crystal  case  theory  remark  result
amorphous Ga-Zn oxide (Ga:Zn = 1:5)  Zn atom (bonded to 4 O at 1.93 to 2.05 Å), defect-free, quenched sample 4  r2SCAN  such values missed their lab check; a learned potential made the glass  QCC C_Q for Zn-67 16.0 MHz; quadrupole asymmetry parameter η 0.70
amorphous In-Zn mixed oxide with a molar In-to-Zn ratio of 1:2  Zn atom (bonded to 4 O; to 5 O without the defect; 3.90 Å from the defect) at interstitial H (charge -1; as H on metal; nearest metals Zn at 1.6 Å, Zn at 1.8 Å, Zn at 2.5 Å, In at 2.9 Å and Zn at 3.3 Å)  r2SCAN  such values missed their lab check; a learned potential made the glass; usually not the lowest form at this charge  QCC C_Q for Zn-67 18.2 MHz; quadrupole asymmetry parameter η 0.61
amorphous In-Zn mixed oxide with a molar In-to-Zn ratio of 1:5  Zn atom (bonded to 3 O; to 4 O without the defect; 3.51 Å from the defect) at an O vacancy holding one H (charge -1; as H on metal; the missing O was bonded to 1 In and 3 Zn; nearest metals Zn at 1.9 Å, Zn at 2.0 Å, Zn at 2.1 Å, In at 2.6 Å and Zn at 3.1 Å)  r2SCAN  such values missed their lab check; a learned potential made the glass; metals trap two of the electrons, and in HSE06 such forms are almost never as stable as charge +1  QCC C_Q for Zn-67 13.4 MHz; quadrupole asymmetry parameter η 0.81
amorphous Ga-Zn mixed oxide with a molar Ga-to-Zn ratio of 1:2  Zn atom (bonded to 4 O; to 5 O without the defect; 2.26 Å from the defect) at an O vacancy (charge 0; the missing O was bonded to 1 Ga and 3 Zn; nearest metals Ga at 1.4 Å, Zn at 1.6 Å, Zn at 2.2 Å, Zn at 2.3 Å and Zn at 3.2 Å)  HSE06 on r2SCAN geometries  such values missed their lab check; a learned potential made the glass  QCC C_Q for Zn-67 15.4 MHz
In-Ga-Zn oxide (amorphous, 1:1:4 metal atomic ratio)  Zn atom (bonded to 4 O; 3.69 Å from the defect) at interstitial H (charge -1; as a hydroxyl; nearest metals Zn at 2.3 Å, Zn at 2.5 Å, Zn at 2.5 Å, Zn at 2.6 Å and Zn at 2.9 Å)  HSE06 on r2SCAN geometries  such values missed their lab check; a learned potential made the glass; metals trap two of the electrons, and in HSE06 such forms are almost never as stable as charge +1; includes a lasting rearrangement of the glass  QCC C_Q for Zn-67 8.0 MHz
In-Ga-Zn oxide (amorphous, 1:4:1 metal atomic ratio)  Zn atom (bonded to 4 O; 2.93 Å from the defect) at an O vacancy holding two H (charge +2; as one H on metal and a hydroxyl; the missing O was bonded to 1 In, 1 Ga and 1 Zn; nearest metals Ga at 2.1 Å, Zn at 2.2 Å, In at 2.7 Å, Ga at 2.8 Å and Zn at 3.1 Å)  HSE06 on r2SCAN geometries  such values missed their lab check; a learned potential made the glass  QCC C_Q for Zn-67 18.8 MHz
In-Ga-Zn oxide (amorphous, 3:1:1 metal atomic ratio)  Zn atom (bonded to 5 O; 2.95 Å from the defect) at interstitial H (charge -1; as a hydroxyl; nearest metals Zn at 2.5 Å, In at 2.6 Å, In at 2.6 Å, Ga at 2.6 Å and In at 2.9 Å)  r2SCAN  such values missed their lab check; a learned potential made the glass; metals trap two of the electrons, and in HSE06 such forms are almost never as stable as charge +1; includes a lasting rearrangement of the glass  QCC C_Q for Zn-67 -22.1 MHz; quadrupole asymmetry parameter η 0.42
amorphous In-Ga-Zn oxide (In:Ga:Zn = 2:1:1)  Zn atom (bonded to 4 O; to 5 O without the defect; 2.57 Å from the defect) at an O vacancy with one H 3.1 Å away (charge -1; as H on metal; the missing O was bonded to 1 Ga and 2 Zn; the metals nearest to the vacant site are Zn at 1.6 Å, Ga at 1.6 Å, Zn at 2.2 Å, Zn at 2.6 Å and In at 3.3 Å)  LAK on r2SCAN geometries  such values missed their lab check; a learned potential made the glass; the structure isn't a minimum in HSE06; it may ionize in a larger cell; metals trap two of the electrons, and in HSE06 such forms are almost never as stable as charge +1  QCC C_Q for Zn-67 -20.6 MHz
In-Ga-Zn oxide (amorphous, 2:1:2 metal atomic ratio)  Zn atom (bonded to 4 O; 3.78 Å from the defect) at interstitial H (charge -1; as a hydroxyl; nearest metals Zn at 2.4 Å, In at 2.5 Å, Zn at 2.6 Å, Zn at 3.0 Å and In at 3.0 Å)  r2SCAN  such values missed their lab check; a learned potential made the glass; it may ionize in a larger cell; metals trap two of the electrons, and in HSE06 such forms are almost never as stable as charge +1; includes a lasting rearrangement of the glass  QCC C_Q for Zn-67 -19.7 MHz; quadrupole asymmetry parameter η 0.41
In-Ga-Zn oxide (amorphous, 2:1:3 metal atomic ratio)  Zn atom (bonded to 4 O at 1.92 to 2.10 Å), undefected host, quenched structure no. 3  HSE06 on r2SCAN geometries  such values missed their lab check; a learned potential made the glass  QCC C_Q for Zn-67 -25.7 MHz
In-Ga-Zn oxide (amorphous, 1:3:6 metal atomic ratio)  Zn atom (bonded to 4 O; 3.38 Å from the defect) at interstitial H (charge -1; as H on metal; nearest metals Zn at 1.6 Å, Zn at 1.8 Å, Ga at 2.5 Å, Zn at 3.1 Å and Zn at 3.3 Å)  r2SCAN  such values missed their lab check; a learned potential made the glass; usually not the lowest form at this charge  QCC C_Q for Zn-67 19.4 MHz; quadrupole asymmetry parameter η 0.71
amorphous Ga-Zn mixed oxide with a molar Ga-to-Zn ratio of 5:1  Zn atom (bonded to 4 O; 3.88 Å from the defect) at an O vacancy holding one H (charge +1; as H on metal; the missing O was bonded to 3 Ga; nearest metals Ga at 1.6 Å, Ga at 1.9 Å, Ga at 2.3 Å, Ga at 3.2 Å and Ga at 3.6 Å)  HSE06 on r2SCAN geometries  such values missed their lab check; a learned potential made the glass; includes a lasting rearrangement of the glass  QCC C_Q for Zn-67 -24.3 MHz